Simulation summary

According to LAK on r2SCAN geometries, the 24 Ga atoms in amorphous InGaZnO₄ quenched at 3 K/ps (defect-free, melt-quenched sample 5) (remark: such values missed their lab check; a learned potential made the glass) has a mean size of the quadrupole coupling C_Q of ⁷¹Ga (over all) of 15.6 MHz, a mean size of the quadrupole coupling C_Q of ⁷¹Ga (over the 19 bonded to 4 O) of 16.3 MHz and a mean size of the quadrupole coupling C_Q of ⁷¹Ga (over the 4 bonded to 5 O) of 14.5 MHz.
According to one-shot HSE06 on r2SCAN+rVV10 orbitals and geometries, a freestanding Hf₀.₅Zr₀.₅O₂ membrane with (101) faces and 8 cation layers, derived from the polar oIII polymorph (Pca2_1) (spontaneous polarization along c, Hf/Zr/Hf/Zr plane sequence, top and bottom surfaces each with 5 H₂O added per 37 Å²) (remark: not checked against measurements; some molecules are loosely bound and turn easily; sensitive to the arrangement of H; the k-mesh can miss a band edge) has an ionisation energy (polarization's positive face) of 4.70 eV, an ionisation energy (polarization's negative face) of 8.43 eV, an electron affinity (polarization's positive face) of 0.61 eV, an electron affinity (polarization's negative face) of 4.33 eV and a calculated band gap (counting any surface states) of 4.09 eV.
At the r2SCAN+rVV10 level, the WSSe/MoSe₂ heterobilayer with AbA BcB stacking (top layer Se-W-S from the bottom up) (sites labeled bottom to top, uppercase for anions and lowercase for cations, strained to the same lattice parameter) (remark: not checked against measurements) shows an interlayer spacing between the facing atomic planes of 3.305 Å, an electrostatic potential step (vacuum above minus below) of -713.1 mV, an interlayer shear mode of rigid layers of 15.0 cm-1, an interlayer breathing mode of rigid layers of 27.0 cm-1 and an electron transfer from the lower layer to the upper of 0.21 ×10¹² cm⁻².
At the ωB97X-D3(BJ) level, gaseous GaEt2 (name: diethylgallium) shows a Hirshfeld charge on the Ga atom of 0.31 e, a Hirshfeld charge on each ethyl ligand of -0.15 e, a Hirshfeld spin population on the Ga atom of 0.71 and a Hirshfeld spin population on each ethyl ligand of 0.14.
According to a collision-limit estimate on CCSD(T)//PBE0-D3(BJ), the gas-phase reaction Y(OiPr)3 → Y(OiPr)2 + OiPr (remark: not checked against measurements) has a log10 of an upper bound on the high-pressure rate constant in s⁻¹ (200 °C) of -33.5, a log10 of an upper bound on the high-pressure rate constant in s⁻¹ (300 °C) of -24.4 and a log10 of an upper bound on the high-pressure rate constant in s⁻¹ (400 °C) of -17.9.
At the r2SCAN+rVV10//rev-vdW-DF2 level, decomposition of adsorbed Ru(CH₂CHCHCH)(CO)₃ to adsorbed Ru(CO)₃ and adsorbed CH₂CHCHCH on the Ru(0001) surface (remark: the same calculation in rev-vdW-DF2 missed its lab check; the barrier may be far too high, as the path may not begin at the reactant's lowest pose) shows an activation barrier from the adsorbed reactant of 0.67 eV.
According to HSE06 on r2SCAN+rVV10 geometries, antipolar orthorhombic (Pbca) ZrO2 with Lu on 6.25% of the cation sites and Ta on 6.25% of the cation sites (stress-free, one quasi-random Zr28Lu2Ta2O64 cell) (remark: not checked against measurements) has a highest filled level relative to the polar Pca21 phase's (aligned at the anions) of -0.12 eV and a lowest empty level relative to the polar Pca21 phase's (aligned at the anions) of -0.14 eV.
According to r2SCAN+rVV10, bis(ethylbenzene)molybdenum adsorbed on a full inhibitor layer of butylphosphonic acid (bound by BuPO3H2 → PC4H10O3* + ½ H2; 5.9 per nm²) on bare Mo(110) (1.54 nm² cell) (remark: not checked against measurements) has a molecular adsorption energy (negative if bound) of -0.52 eV.
At the r2SCAN+rVV10 level, the etch step *TiF3 + *F → TiF4(g) (the Ti is an adatom, and takes F from the terrace) on Ti(0001) with 0.8 F per nm² on its terrace (1.19 nm² cell) (remark: not checked against measurements; r2SCAN+rVV10's magnetism here may be an artefact) shows a reaction energy (to the separated products) of 4.14 eV, a reaction energy (to the adsorbed products, before desorption) of 0.46 eV, a desorption energy of the gaseous product of 3.69 eV, a reaction energy (to the adsorbed product in its lowest form found) of 0.33 eV and a desorption energy of the gaseous product (from its lowest adsorbed form found) of 3.81 eV.
According to B2GP-PLYP-D3(BJ)//ωB97X-D3(BJ), gaseous NbO2(OH) (name: hydroxodioxoniobium) (remark: not checked against measurements; spin-contaminated) has a vertical ionization energy of 10.91 eV.
At the B2GP-PLYP-D3(BJ)//ωB97X-D3(BJ) level, the gas-phase dissociative ionization e⁻ + SnEtCl2 → SnCl2 + C2H5⁺ + 2 e⁻ (remark: not checked against measurements) shows a thermochemical threshold energy at 0 K of 8.89 eV.
According to r2SCAN ΔSCF on r2SCAN+rVV10 geometries, a surface Co atom (bonded to 7 Si, and to Mo of the adsorbate; 0.5 Å below the adsorbate-free surface's top heavy atom) beside intact adsorbed MoO2Cl2 on Si-terminated bare CoSi₂(111) surface (outermost trilayer Si-Co-Si) (adsorbate coverage of 0.91 per nm²) (remark: its lab check passed, but had no case like this; partly dissociated, with a bond stretched by over 18%; its calibration, in a metal, may not carry over) has a core-level Co 2p3/2 binding energy (from the Fermi level, calibrated to one measured line) of 778.45 eV.
At the r2SCAN + Boltzmann transport with a constant relaxation time level, koutekite (Cu₅As₂) (DFT-r2SCAN optimised structure, c0 < a0 < b0) (remark: this method missed its lab check on Hall coefficients for a constant mean free path) shows an ordinary weak-field Hall coefficient at 295 K (negative if electron-like) (field along a) of 0.771 ×10⁻¹⁰ m³/C, an ordinary weak-field Hall coefficient at 295 K (negative if electron-like) (field along b) of 0.719 ×10⁻¹⁰ m³/C, an ordinary weak-field Hall coefficient at 295 K (negative if electron-like) (field along c) of 1.23 ×10⁻¹⁰ m³/C and an ordinary weak-field Hall coefficient at 295 K (negative if electron-like) (averaged over directions) of 0.908 ×10⁻¹⁰ m³/C.
According to DFT (r2SCAN), a H interstitial complexed with the O vacancy in bixbyite In₂O₃ [Ia-3] (μ_tot(q = +2) = 1 μB, μ_tot(q = +1) = 0 μB, q = +1 in a metastable atomic configuration) (remark: one charge is never the lowest (negative U); the pair isn't bound at some charges; such energies were too low in their lab check) has a vertical photoionization energy (electron release from charge +1) of 0.43 eV.
According to HSE06 (partly with r2SCAN force constants) + T-matrix and Boltzmann transport, Ca incorporated on the Si sublattice in 3C-SiC [F-43m] (within the relaxation time approximation at 300 K, 1 × 10^20 defects per cm^3, each with charge +1 and 3 unpaired electrons, no scattering by free carriers) (remark: the same calculation in r2SCAN missed its lab check on dopants that give free carriers; the defect's scattering is probably a little low; leaves out scattering by the defect's spin or reorientation; may not be converged in the phonon mesh; from a small supercell, whose images affect the defect strongly) has a phonon frequency (below which 50% of the heat is carried) of 5.8 THz and a phonon mean free path (below which 50% of the heat is carried) of 160 nm.
At the transition-state theory on r2SCAN+rVV10 level, Mo(CO)6 adsorbed on a full inhibitor layer of benzenethiol (bound by PhSH + OH* → C6H5S* + H2O; 2.7 per nm²) on amorphous Al₂O₃ with 7.2 OH/nm² (1.11 nm² surface unit cell, gas-phase pressure of 10 Pa) (remark: not checked against measurements; one patch of a glass that a learned potential made; the slab has a lower form; with estimated vibrations) shows a log10 of the equilibrium fractional coverage by the intact molecule, ignoring reactions (250 °C) of -5.0.
According to collision-limit rate theory on r2SCAN-D4//ωB97X-D3(BJ), the gas-phase ligand exchange Al(CH3)2Cl + BH3 → AlH(CH3)2 + BH2Cl (remark: not checked against measurements; no saddle was found, and the real rate may be far lower) has a log10 of an upper bound on the rate constant in cm³ molecule⁻¹ s⁻¹ (100 °C, high-pressure limit) of -18.9, a log10 of an upper bound on the rate constant in cm³ molecule⁻¹ s⁻¹ (200 °C, high-pressure limit) of -16.6, a log10 of an upper bound on the rate constant in cm³ molecule⁻¹ s⁻¹ (300 °C, high-pressure limit) of -15.2 and a log10 of an upper bound on the rate constant in cm³ molecule⁻¹ s⁻¹ (400 °C, high-pressure limit) of -14.2.
At the BEEF-vdW on rev-vdW-DF2 geometries level, an ordered monolayer of the carboxylic acid C5H10O2 (R-COOH → RCOO* + H*, R = butyl, H* on a surface anion) on bare anatase TiO2(101) (remark: this kind of calculation missed its lab check; at one density or more, protons moved, so the layer isn't quite the equation's product) shows a packing density with the lowest energy per molecule (out of 2.58, 3.45 and 5.17) of 2.58 molecules/nm².
At the LAK on r2SCAN geometries level, an O atom (bonded to 3 Ga; 2.98 Å from the defect) at an O vacancy (charge 0; the missing O was bonded to 3 Ga; nearest metals Ga at 1.3 Å, Ga at 1.8 Å, Ga at 1.9 Å, Ga at 3.2 Å and Ga at 3.4 Å) in Ga₂O₃ in the amorphous state (remark: such values missed their lab check; a learned potential made the glass; includes a lasting rearrangement of the glass) shows a quadrupole coupling C_Q of ¹⁷O of 5.68 MHz.
According to ωB97M-V//ωB97X-D3(BJ), gaseous dmap (name: 1-dimethylamino-2-propoxyl radical) has a change in the cation's energy on relaxing from the neutral's geometry (the cation is rearranged) of -3.46 eV and a change in the anion's energy on relaxing from the neutral's geometry of -0.20 eV.
According to ωB97M-V/SMD//B3LYP-D4, Si–O bond scission by HF(aq) in the Si(OH)₃-OB(OH)₂ cluster model of borosilicate glass (3 extra explicit H2O, [etchant] = 1 M, associative pathway) (remark: this method missed its lab check) has a Gibbs energy of the reactant complex relative to the separated reactants (25 °C) of 12.1 kJ/mol, a Gibbs energy of the first transition state relative to the separated reactants (Si-F forms, 25 °C) of 63.2 kJ/mol, a Gibbs energy of the first intermediate relative to the separated reactants (adduct, 25 °C) of 29.5 kJ/mol, a Gibbs energy of the second intermediate relative to the separated reactants (adduct, 25 °C) of 30.3 kJ/mol and a Gibbs energy of the product complex relative to the separated reactants (25 °C) of -3.6 kJ/mol.
According to B3LYP-D4/C-PCM, the third transition state in the aqueous oxidation of the Si-Si bond of Si(OH)3-SiH3 (a cluster model of silicon) by H2O2 with HCl (3 further explicit waters, etchant at 1 mol/L, its parts already together, multistep oxidation; at this point: Si-O forms, Si-Si breaks, O-O breaks and H transfer) has a Si-Si distance (bond to the leaving group) of 2.449 Å and a magnitude of the imaginary frequency of 426 cm-1.
According to hybrid DFT (HSE06), an O vacancy near the interface of amorphous Al2O3 on amorphous InGa3Zn2O8 (6.5 Å into the amorphous InGa3Zn2O8 from interface 2, at a site bonded to 1 Ga + 2 In + 1 Zn) (remark: one site in one model; one charge is only metastable; the glass itself may hold the carrier; a nearby site is lower; a lower state of another sort isn't counted; not converged with the cell's size; a lower structure may be missing; this method missed its lab check) has a transition level above valence band of amorphous InGa3Zn2O8 (+2/+1) of 3.46 eV, a transition level below conduction band of amorphous InGa3Zn2O8 (+2/+1) of -0.60 eV, a transition level above valence band of amorphous Al2O3 (+2/+1) of 3.05 eV and a transition level below conduction band of amorphous Al2O3 (+2/+1) of 2.39 eV.
At the r2SCAN+rVV10 level, Ca-doped SrTiO₃ perovskite (7 Ca replacing Sr per 8 f.u.) (unstressed Pm structure, one quasi-random configuration, a ≤ b ≤ c in pseudocubic notation) (remark: this method missed its lab check; functionals disagree on how polar it is; the cell is polar, so this may be a frozen ferroelectric's response; omits the quantum motion that keeps real SrTiO3 non-polar) shows a soft-mode frequency along a of 65 cm-1, a soft-mode frequency along b of 51 cm-1, a soft-mode frequency along c of 89 cm-1, a soft-mode share of the ionic permittivity along a of 0.40, a soft-mode share of the ionic permittivity along b of 0.92 and a soft-mode share of the ionic permittivity along c of 0.61.